First-principles data

LC-ωPBE gives Ga2AlAsTe2S in Cm (remark: doubtful: it includes the strain energy of another functional's geometry) an enthalpy of mixing ΔH_mix from the Cm end members Ga2AlAsTe3 and Ga2AlAsS3 of -8.985 meV/atom.
vdW-DF-cx predicts that Ga2AlAsTeS2 in Cm (remark: doubtful: it includes the strain energy of another functional's geometry) has an enthalpy of mixing ΔH_mix from the Cm end members Ga2AlAsTe3 and Ga2AlAsS3 of 35.40 meV/atom.